Computed values

Q: What does PBEsol give for the tetragonal Hf4CoAg(101) surface (P4/mmm) (film thickness 9.1 Å)?
A: The work function φ is 3.30 eV.

Task: estimate the r2SCAN result for monoclinic NaSO2Br (P21/m) (remark: doubtful: it relaxed to a cell whose proportions differ from the given one's by over 8%).
Answer: bulk elastic modulus 13 GPa

Q: What does r2SCAN give for monoclinic Ir4Al3Sn3 (P2/m)?
A: The mean density of states in a window of roughly ±0.4 eV centred on E_F is 0.280 states/eV per atom.

Q: What does r2SCAN give for a neutral Zr vacancy (site 1 of 2) in Hf4Zr3C7 (R-3m) (42-atom cell, from the pure elements)?
A: The E_f is 9.79 eV.